Simulation summary

Hf3Zr4N7 (Immm, no. 71), using the Hf3Ti4N7 cell parameters by PBE → density of states within about 0.4 eV of the Fermi level 0.279 states/eV per atom
Li3Ni3AgO8 (R-3m, no. 166) by PBE → density of states within about 0.4 eV of the Fermi level 0.465 states/eV per atom, spin polarisation near the Fermi level 41.74 %, largest spin moment on one atom 0.618 μB
MgNiFe4O8 (R3m, no. 160) by PBEsol (remark: doubtful: the cells may be in different spin or electronic states, so their differences needn't come from the stated change) → density of states within about 0.4 eV of the Fermi level 0.640 states/eV per atom, spin polarisation near the Fermi level -94.09 %, largest spin moment on one atom 3.369 μB
ZrTa6C7 (R-3m), -2% uniaxial strain along [0001] by PBEsol → density of states within about 0.4 eV of the Fermi level 0.292 states/eV per atom, energy relative to the unstrained cell 6.637 meV/atom, uniaxial stress, positive in tension -9.520 GPa
AuNi2 (I4/mmm, no. 139), AFM stacking of FM (100) layers by PBE (remark: doubtful) → density of states within about 0.4 eV of the Fermi level 1.457 states/eV per atom
TaVN2 (P-6, no. 174), under an applied pressure of 4.5 GPa by r2SCAN → density of states within about 0.4 eV of the Fermi level 0.218 states/eV per atom
TaSn4S10 (P-3m1, no. 164), [1-100] axis strained uniaxially by -0.8% by rVV10 → density of states within about 0.4 eV of the Fermi level 0.172 states/eV per atom, energy relative to the unstrained cell 0.501 meV/atom, uniaxial stress, positive in tension -0.898 GPa
Be2Cr (P63/mmc) by PBEsol (remark: doubtful) → density of states within about 0.4 eV of the Fermi level 0.378 states/eV per atom
Sn4Si4C5Ge3 (Pm, no. 6), -1.5% equibiaxial strain in (100) by r2SCAN+rVV10 → density of states within about 0.4 eV of the Fermi level 0.127 states/eV per atom
V2S3Se (P3m1, no. 156) by PBE+D3(BJ) (remark: doubtful) → density of states within about 0.4 eV of the Fermi level 0.605 states/eV per atom, spin polarisation near the Fermi level -0.48 %
HfMo2N3 (P-6m2), +1.2% biaxial strain in the (0001) plane by r2SCAN → density of states within about 0.4 eV of the Fermi level 0.411 states/eV per atom, energy relative to the unstrained cell 5.110 meV/atom, mean in-plane stress, positive in tension 6.145 GPa
Hf3Nb2Se8Te2 (P3m1, no. 156) by r2SCAN+rVV10 → density of states within about 0.4 eV of the Fermi level 0.369 states/eV per atom
Cd3S2Se (P2/m), -1.6% biaxial strain in the (001) plane by PBEsol → density of states within about 0.4 eV of the Fermi level 0.111 states/eV per atom, energy relative to the unstrained cell 4.190 meV/atom, mean in-plane stress, positive in tension -2.081 GPa
Nb2MoN3 (P-6m2, no. 187) by rSCAN → density of states within about 0.4 eV of the Fermi level 0.345 states/eV per atom
RuPt5GeSi5 (Pm, no. 6) by PBEsol → density of states within about 0.4 eV of the Fermi level 0.258 states/eV per atom
CuCo2O4 (R3m), +3% uniaxial strain along [0001], other dimensions held by PBEsol → density of states within about 0.4 eV of the Fermi level 0.677 states/eV per atom, spin polarisation near the Fermi level -5.85 %, largest spin moment on one atom 2.325 μB, energy relative to the unstrained cell 7.572 meV/atom, uniaxial stress, positive in tension 9.000 GPa
LuFe6Ge3Si3 (P-6m2, no. 187), [0001] axis strained uniaxially by +0.8% by MS2 → density of states within about 0.4 eV of the Fermi level 0.509 states/eV per atom, spin polarisation near the Fermi level -27.78 %, largest spin moment on one atom 1.448 μB
B2 MnZn (Pm-3m), -0.8% biaxial strain in the (001) plane by PW91 → density of states within about 0.4 eV of the Fermi level 0.618 states/eV per atom, largest spin moment on one atom 3.355 μB; vs measured: unstrained Mn0.50Zn0.50 (alloy, β1, CsCl type, Pm-3m): ordered moment 3.4 μB (for Mn, canted, total Mn moment, neutron diffraction)
HfVS4 (P-3m1, no. 164), +2% equibiaxial strain in (0001) by PW91 → density of states within about 0.4 eV of the Fermi level 0.425 states/eV per atom, spin polarisation near the Fermi level 79.66 %, largest spin moment on one atom 1.129 μB
Al4Nb3C6 (R-3m, no. 166) by PBE → density of states within about 0.4 eV of the Fermi level 0.265 states/eV per atom
MnFeNi2 (Pmmm, no. 47) by PBEsol → density of states within about 0.4 eV of the Fermi level 0.963 states/eV per atom, largest spin moment on one atom 2.843 μB
MnNi (Amm2, no. 38), [010] axis strained uniaxially by +1% by optB88-vdW (remark: doubtful: the average over energy may be far from the value at the Fermi level itself, and can even change the other way) → density of states within about 0.4 eV of the Fermi level 1.278 states/eV per atom
Ta6O13 (C2/m), +2.4% biaxial strain in the (001) plane by PBE → density of states within about 0.4 eV of the Fermi level 0.308 states/eV per atom, mean in-plane stress, positive in tension 8.338 GPa
Cd6S5Se (P-3m1) by PBEsol (remark: doubtful) → density of states within about 0.4 eV of the Fermi level 0.097 states/eV per atom
Nb2WVO8 (Pmmm, no. 47) by PBE → density of states within about 0.4 eV of the Fermi level 0.471 states/eV per atom, spin polarisation near the Fermi level 30.06 %, largest spin moment on one atom 1.444 μB
Re3MoTe8 (P-6m2, no. 187) by LDA → density of states within about 0.4 eV of the Fermi level 0.688 states/eV per atom
Sr3CuFe2O6 (P4/mmm, no. 123) by LDA → density of states within about 0.4 eV of the Fermi level 0.422 states/eV per atom, spin polarisation near the Fermi level -55.77 %, largest spin moment on one atom 2.141 μB
WCr3O8 (Cmmm), +1.6% biaxial strain in the (001) plane, other dimensions held by PBEsol → density of states within about 0.4 eV of the Fermi level 0.287 states/eV per atom, spin polarisation near the Fermi level 74.87 %, largest spin moment on one atom 2.519 μB, mean in-plane stress, positive in tension 7.699 GPa
Ta2NbCN2 (Imm2, no. 44), -2% equibiaxial strain in (001) by vdW-DF-C09 → density of states within about 0.4 eV of the Fermi level 0.237 states/eV per atom
Re2MoO9 (P4/mmm, no. 123), using the W2MoO9 cell parameters by r2SCAN → density of states within about 0.4 eV of the Fermi level 0.176 states/eV per atom
Ag2V3S6Te (P-62m, no. 189), [1-100] axis strained uniaxially by +2.4% by MS2 → density of states within about 0.4 eV of the Fermi level 0.462 states/eV per atom
WMo3N4 (P3m1, no. 156), +1.6% equibiaxial strain in (0001) by optB88-vdW → density of states within about 0.4 eV of the Fermi level 0.395 states/eV per atom